Calculated properties

1. perovskite-phase NaTaO3, monodomain epitaxial (111) film, misfit strain +2%, P21/c symmetry, a ≤ b ≤ c in pseudocubic notation, at 0 K and constant strain: r²SCAN+rVV10 with PBEsol's Born charges and ε∞ (remark: this method missed its lab check; the soft mode is very sensitive to the pseudopotentials) through-thickness large-signal dielectric constant κ for a ±1 MV/cm field swing 142, out-of-plane induced polarization at 1 MV/cm 12.48 μC/cm², energy stored per unit volume at a through-thickness field of 1 MV/cm 5.59 J/cm³
2. Ir(111)-(2×2) with 0.25 ML of O in fcc sites, Cl atom (bonded to Ir of the surface) of reacted SOCl2 (split into ClOS (on Ir and O) and Cl (on Ir)), areal coverage of 0.98 per square nanometer: r²SCAN+rVV10 (remark: other products may be lower) bond length between adsorbate Cl and surface Ir 2.39 Å, vertical offset Δz from the highest non-H atom of the pre-adsorption surface 1.1 Å
3. tetragonal Al3Zr in I4/mmm, substrate-free layer, 3.66 nm thick, parallel to the (001) plane, D0₂₃ structure, 25 atomic layers, Al-terminated on both faces with the cut 2.14 Å above the next Al/Zr layer, 300 K, current along [010], projected onto atomic spheres: r2SCAN relative contribution of atomic layer 1 from the top (aluminum) to the ballistic conductance 5.3 %, relative contribution of atomic layer 2 from the top (aluminum) to the ballistic conductance 1.1 %, relative contribution of atomic layer 3 from the top (zirconium) to the ballistic conductance 9.6 %, relative contribution of atomic layer 4 from the top (aluminum) to the ballistic conductance 2.2 %, relative contribution of atomic layer 5 from the top (zirconium) to the ballistic conductance 8.3 %, relative contribution of atomic layer 6 from the top (aluminum) to the ballistic conductance 1.1 %
4. hexagonal NbN in P-6m2, Hf solute, Δμi ≤ 0 and vacancy E_f ≥ 0 as the only bounds on the rich limits, no limits from other compounds: optB86b-vdW on r²SCAN geometries (remark: the same calculation in r2SCAN missed its lab check) equilibrium activation energy Q for diffusion via Nb vacancies in the Nb-rich limit, measured from its lowest-energy site 6.48 eV, equilibrium activation energy Q for diffusion via Nb vacancies in the N-rich limit, measured from its lowest-energy site 3.81 eV
5. hydroxylated (-111) surface of monoclinic ZrO2 with 4.5 bridging OH groups per nm², Cl atom (bonded to Si, and to Zr of the surface; accepting an H bond from O) of intact adsorbed SiH2Cl2, areal coverage of 0.75 per square nanometer: HSE06 ΔSCF on r²SCAN+rVV10 geometries (remark: its lab check passed, but had no case like this; at best metastable, as a reacted form is lower; a bond of the surface opens) Cl 2p3/2 binding energy (referenced to the vacuum level of the adsorbate-free surface, calibrated to one measured line) 203.09 eV
6. an extra Ti atom in amorphous Al3O3N, charge +4, Fermi level at mid-gap, mean over cells' lowest sites: r²SCAN+rVV10 on r²SCAN geometries (remark: not checked against measurements; a learned potential made the glass) dissolution energy relative to bulk Ti -0.02 eV, insertion energy relative to an isolated Ti atom -4.90 eV
7. reaction Ru(PhEt)(chd)* → Ru(chd)* + PhEt* on Ru(0001) precovered with 7.5 CO per nm², 1.59 nm² cell, PhEt: ethylbenzene, chd: 1,3-cyclohexadiene: rev-vdW-DF2 (remark: DFT didn't follow the whole path; the saddle is mainly another motion than the bond's breaking) d(Ru–C) at the transition state for the bond being cleaved 2.15 Å, magnitude of the imaginary vibrational wavenumber at the saddle point, slab kept rigid 34 1/cm, net Bader charge of the adsorbate at the transition state 0.46 e, zero-point vibrational energy correction to the forward reaction barrier -0.08 eV
8. α-cristobalite SiO2(101) with a single-silanol surface concentration of 4.9 × 10¹⁴ cm⁻², reaction O-Mg(C5H5)* + N2H4 → O-Mg(NHNH2)* + CpH (co-reactant's ligand exchange; following O-H* + MgCp2 → O-Mg(C5H5)* + CpH; the grafted Mg is bonded to one O and one OH of the surface), simulation cell of area 1.63 nm²: r²SCAN+rVV10 (remark: this method missed its lab check on barriers; a lower path may exist; other bonds change too) reverse energy barrier from the product state before desorption 0.54 eV, overall energy barrier including desorption (largest rise from any state to a subsequent one) 1.37 eV
9. amorphous Ga-Zn-O with Ga:Zn = 2:1, Ga atom (bonded to 4 O; 3.90 Å from the defect) at interstitial H (charge +1; as a hydroxyl; nearest metals Ga at 2.4 Å, Zn at 2.5 Å, Zn at 2.6 Å, Ga at 2.8 Å and Ga at 3.1 Å): HSE06 on r²SCAN geometries (remark: such values missed their lab check; a learned potential made the glass) ⁷¹Ga quadrupolar coupling constant C_Q -12.7 MHz
10. HfZrO4 in Pc, interstitial N, net spin 1 μB at charge +2 and 0 μB at charge +1, in a metastable form at charge +1: DD-r²SCAN (remark: such values missed their lab check) emission FWHM at 0 K for electron capture in charge state +2 0.67 eV
11. the reaction Si2H6* → 2 SiH3* on Si-terminated tetragonal WSi2(112) precovered with 14.5 Si per nm², 1.24 nm² cell: optB88-vdW//rev-vdW-DF2 (remark: the same calculation in rev-vdW-DF2 missed its lab check on clean surfaces' barriers; the surface itself rearranges; the layer rearranges into a lower form than its reference; the search may have missed a lower arrangement of the layer) Ea of the reverse step, with the products adsorbed apart as the reference 3.26 eV
12. aqueous equilibrium [Cu(C2H3O2)2]⁻ + C2H3O2⁻ ⇌ [Cu(C2H3O2)3]²⁻, ligand, in any protonation state: acetate: ωB97M-V/SMD//B3LYP-D4 with 12 explicit outer waters (remark: this method missed its lab check; the method's mean absolute error on like measurements is 2.5 log units) base-10 logarithm of the binding constant K at 25 °C 0.4, ΔG° of reaction at 25 °C -2.0 kJ/mol
13. O interstitial in amorphous In-Ga-Zn-O (In:Ga:Zn = 2:1:2), site hosting a peroxide anion at net defect charge 0, cation–O distances 2.00 Å (Zn) and 2.14 Å (In) for one atom, 1.93 Å (Zn) and 2.27 Å (In) for the other, electron chemical potential at the CBM, ½O2 reference state: HSE06 (remark: a learned potential made the glass; not checked against measurements, and a related check on crystals missed; one site in one model; includes a lasting rearrangement of the glass) E^f (q = -2) -0.04 eV
14. clean 4H-SiC (11-20), surface C atom (bonded to 3 Si, and to C of the adsorbate; level with the adsorbate-free surface's top heavy atom) beside reacted InMe3 (split into CH3In (on C and Si), CH3 (on Si) and CH3 (on C)), areal coverage of 0.93 per square nanometer: r²SCAN ΔSCF on r²SCAN+rVV10 geometries (remark: its lab check passed, but had no case like this; other products may be lower) C 1s binding energy (referenced to the vacuum level of the adsorbate-free surface, calibrated to one measured line) 288.16 eV, ΔBE(C 1s) vs. the substrate peak 0.35 eV, initial-state term of ΔEB(C 1s) relative to the substrate line 0.12 eV, core-hole screening contribution to the C 1s BE shift relative to the substrate signal 0.23 eV
15. antipolar orthorhombic (Pbca) ZrO2 with La on 12.5% of the cation sites and compensating vacancies on 3.12% of the O sites, clamped to the polar phase's (111) plane at +2% biaxial strain, in its own lowest orientation, one quasi-random Zr28La4O62 cell: r²SCAN+rVV10 mean net Bader charge of La 2.16 e, mean net Bader charge of Zr 2.68 e, mean net Bader charge of O -1.35 e
16. hydrolytic Si–N scission mediated by aqueous NH3 in a Si(NHSiH3)F2-NHSiH3 cluster representing silicon nitride, 3 extra explicit H2O, [etchant] = 1 M, associative pathway: ωB97M-V/C-PCM//B3LYP-D4 (remark: this method missed its lab check; the change with temperature is unreliable; ωB97M-V's Si-N barriers are far below those from measured etch rates) log10 of the per-bond transition state theory rate in s⁻¹ at 80 °C in 1 M etchant 5.0